Computed values

Within MACE-MPA-0 (machine-learned potential), intermetallic MnCoPtNi [Pmmm] ((001) biaxial strain, ε = -1.5%) is found to have a V/N of 12.7 Å3/atom.
scandium hafnium phosphide (ScHfP2) [R-3m] was studied in LDA, where its electronic density of states near the Fermi level (within about 0.2 eV) equals 0.347 states/eV per atom and its ⟨v_F⟩ equals 6.875 10⁵ m/s.
Within HSE12, lithium indium aluminum telluride (Li2InAlTe4) [I-4] is found to have a compression modulus of 29 GPa.
AuAg [P-6m2] was studied in TPSS, where its V/N equals 17.3 Å3/atom.
Within SOGGA11-X, cadmium mercury telluride (Cd5HgTe6) [P3m1] is found to have a calculated energy gap of 2.65 eV.
ordered InP0.6Sb0.4 [I-4m2] was studied in HSEsol, where its calculated E_g^dir equals 0.411 eV.
Within PBEsol, RbLiPtF6 [P312] is found to have a V/N of 16.6 Å3/atom.
Within optB88-vdW, tungsten ruthenium oxide (WRu3O8) [Immm] is found to have an electronic density of states near the Fermi level (within about 0.4 eV) of 0.490 states/eV per atom.
Within PBEsol, half-Heusler LiAlSi is found to have a modulus of rigidity (Hill average) of 53.52 GPa, an E_VRH of 126.3 GPa, a C11 of 127.7 GPa, a C12 of 34.78 GPa, a C44 of 58.82 GPa and a max. Γ phonon freq. (computed cell) of 408.1 cm-1.
strontium manganese oxide (Sr2MnO3) [Immm] was studied in MS1, where its electronic density of states near the Fermi level (within about 0.2 eV) equals 0.131 states/eV per atom, its spin polarization near the Fermi level equals 11.30 % and its largest atomic spin magnetic moment equals 3.144 μB.
intermetallic IrGa [P6_3/mmc] was studied in WC, where its calculated energy gap equals 0.00 eV.
MgInBr2Cl [P4/mmm] was studied in r2SCAN, where its crystal density equals 3.989 g/cm^3, its average nearest-neighbor distance equals 2.767 Å, its average distance between Cl and its 2 nearest neighbours equals 2.437 Å and its average distance between Br and its 2 nearest neighbours equals 2.672 Å.